{"formula": "Li2TlInS4", "sg": "I-4", "xc": "r2SCAN", "E(VB) − E(VB−1) [eV]": 0.00}
{"formula": "MgAl4O7", "sg": "C2/c", "xc": "r2SCAN shifted to the HSE06 gap", "threshold energy for direct absorption of 1 per micrometer [eV]": 6.31, "calculated onset–gap separation (E_onset − E_gap) [eV]": 0.13, "threshold energy for direct absorption of 10 per micrometer [eV]": 7.56, "optical absorption coefficient for vertical transitions at a wavelength of 589 nm [per μm]": 0.00, "theoretical maximum power conversion efficiency of a 0.5 μm thick solar cell from direct absorption [%]": 0.0}
{"formula": "In2GeTe4", "sg": "I-4", "xc": "r2SCAN+rVV10", "hole effective mass m_h* in the (001) plane [m₀]": 0.70, "hole effective mass along the c axis [m₀]": 2.0}
{"formula": "Sr2Pd6P3", "sg": "P-62m", "xc": "r2SCAN", "4d orbital population per Pd atom (occupied states)": 9.3, "occupied Pd 4d band center relative to the Fermi level [eV]": -3.21, "3p orbital population per P atom (occupied states)": 3.9, "occupied P 3p band center relative to the Fermi level [eV]": -4.01}
{"formula": "CsCoOsP2", "sg": "I-4m2", "xc": "r2SCAN", "3p orbital population per P atom (occupied states)": 3.7, "occupied P 3p band center relative to the Fermi level [eV]": -4.04}
{"formula": "VPd4Cu", "sg": "Pmmm", "xc": "r2SCAN", "slope of ln(magnetic moment) vs. ln(volume)": 2.56, "bulk modulus [GPa]": 176}
{"formula": "Sr8La", "sg": "I4/mmm", "xc": "r2SCAN", "local magnetic moment on La [Bohr magnetons]": 0.83}
{"formula": "Sc2ZrTiO", "sg": "P4/mmm", "xc": "r2SCAN", "atomic volume [Å^3/atom]": 18}